First-principles data

Y3In3Se2S4 [P1] | DFT (LDA) (remark: doubtful: it includes the strain energy of another functional's geometry) | energy of mixing from YInSe2 and YInS2 in the R3m structure: 2.044 meV/atom